Computed values

| Formula | Space group | Case | Method | Remark | Result |
|---|---|---|---|---|---|
| cubic SrTiO₃ | - | gadolinium substituting for strontium (Gd_Sr), 1 out of 8 | PBEsol | doubtful: the cell's symmetry or starting geometry may have kept it from a lower structure | average bond length at the dopant site (12 nearest neighbors) 2.683 Å; change in cell volume per atom -0.398 % |
| Ba4Zn3Ge | Pmm2 | Al substituting for Ge, 1 in 4 | r²SCAN | - | length of lattice vector a 4.607 Å; lattice parameter b 5.299 Å; unit cell dimension c 11.27 Å; average bond length at the dopant site (2 nearest neighbors) 2.511 Å; change in cell volume per atom 0.578 % |
| La₃BiO₆ | R3̄ | strontium substituting for lanthanum (Sr_La), 1 out of 12 | r²SCAN | - | substitution energy 2.60 eV |
| LaNiCuSi₂ | - | (100)-cut slab, thickness: approx. 8 Å, indexing: ordered cell, substitution: Ag for outermost Cu | PBEsol | - | E_vac − EF 4.07 eV |
| Tl₂HSBr | P2₁/m | - | LDA | - | electron effective mass m* 0.29 mₑ |
| Ti₂Pt₃Cu₃(101̄0) surface | R32 | 10.1 Å thick | PBEsol | - | E_vac − EF 4.51 eV |
| Ca₂PtAu | P4/mmm | palladium substituting for gold (Pd_Au), 1 out of 8 | r2SCAN+SOC | doubtful: it includes the strain energy of another functional's geometry | substitution energy 0.23 eV |
| Y₂NiF₈(110) surface | C2/m | 5.5 Å thick | PBEsol | - | net magnetic moment μ 0.18 μB per atom |
| ZnSnO3 | R3m | sheet, 2 layers | PBEsol+D3 | doubtful | E_vac − EF 5.46 eV |
| Cs2PaF7 | C2/c | (001) surface, 10.4 Å film | HISS | - | electron affinity 2.77 eV |
| Cd₃HgSe₂Te₂ | Amm2 | - | r²SCAN | - | length of lattice vector a 4.503 Å; lattice parameter b 9.003 Å; unit cell dimension c 12.66 Å |
| Y₂TeSe | P6₃/mmc | neutral tellurium on the selenium site (Te_Se), supercell size: 32 atoms, reference: pure elements | LDA | doubtful: it includes the strain energy of another functional's geometry | E_f 0.87 eV |
| Pd₂AuZn₆(101̄0) surface | P6̄2m | 6.4 Å thick | TM | - | E_vac − EF 4.60 eV |
| TaMnRh₆ | P4/mmm | - | PBEsol+DMFT | - | calculated energy band gap 0.00 eV |
| Mg2Ag2In | - | (100) film, about 8 Å thick (on the ordered crystal's own axes) | PBEsol+D3(BJ) | - | density of states within about 0.2 eV of the Fermi energy 0.395 states/eV per atom |
| β-BiNbO₄ | - | antimony substituting for bismuth (Sb_Bi) (6-fold site), 1 out of 4 | HSE06 | - | substitution energy 0.05 eV |
| NiTa₂Se₆ | C2/m | - | r2SCAN+D3(BJ) | - | density of states within about 0.2 eV of the Fermi energy 0.167 states/eV per atom |
| RhPd₂Cu₅ | Fmmm | platinum substituting for rhodium (Pt_Rh), 1 out of 4 | LDA | - | density of states within about 0.4 eV of the Fermi energy 0.850 states/eV per atom |
| Au₃Ag | Cmmm | - | HISS | - | calculated energy band gap 0.00 eV |
| V₂MoCr(110) surface | Fm3̄m | 10.5 Å thick | HSE06 | - | density of states within about 0.2 eV of the Fermi energy 0.772 states/eV per atom |
| beta1-Cu3Al | Fm-3m | Zn substituting for Cu (next to 8 Cu), 16.7% Zn | HSE06 | - | density of states within about 0.4 eV of the Fermi energy 0.184 states/eV per atom |
| Mg₂Ir₅CoB₂ | P4/mbm | neutral hydrogen interstitial (Hᵢ), supercell size: 40 atoms, reference: pure elements | N12 | doubtful: it includes the strain energy of another functional's geometry | E_f 0.19 eV |
| SnPS3 | R-3 | sheet, 1 layer | rev-vdW-DF2 | - | cleavage energy 0.25 J/m^2 |
| Pd₃Se₂ | R32 | neutral selenium self-interstitial (Seᵢ), 45-atom host supercell | r2SCAN+SOC | - | density of states within about 0.4 eV of the Fermi energy 0.434 states/eV per atom |
| Ni₅SiSe₂ | I4/mmm | two-dimensional crystal, 3-layer-thick film | HSEsol | - | density of states within about 0.2 eV of the Fermi energy 0.384 states/eV per atom |
| V₃Cr₂Al₂ | R3̄m | neutral aluminum on the chromium site (Al_Cr), supercell size: 28 atoms, reference: pure elements | PET-OMat-S (machine-learned potential) | - | E_f -0.20 eV |
| BaCu₄P₂ | C2/m | arsenic substituting for phosphorus (As_P), 1 out of 10 | PBEsol | - | substitution energy 0.31 eV |
| Co₃Ni₅ | Cmmm | - | PBEsol | - | density of states within about 0.4 eV of the Fermi energy 1.236 states/eV per atom; near-EF spin polarization -69.47 %; modulus of rigidity (Hill average) 119.8 GPa; aggregate Young's modulus Y (VRH) 307.3 GPa; highest spin magnetic moment among all atomic sites 1.699 μ_B; νH 0.283 |
| HgZn3S2Se2 | P3m1 | neutral S vacancy (site 2 of 4), 48-atom cell | r²SCAN | - | average displacement of first-nearest-neighbor atoms away from the defect site -0.391 Å; largest host-atom relaxation distance 0.611 Å |
| LaTiAlGe₂(100) surface | I4̄m2 | 10.2 Å thick | PET-OMat-S (machine-learned potential) | - | E_surf 1.20 J/m^2 |
| rock-salt ScSe | Fm-3m | Co substituting for Sc, 1 in 16 | r2SCAN+rVV10 | - | density of states within about 0.4 eV of the Fermi energy 0.532 states/eV per atom |
| LiWF₆ | Fm3̄m | bromine substituting for fluorine (Br_F), 1 out of 24 | r²SCAN | - | density of states within about 0.4 eV of the Fermi energy 0.953 states/eV per atom |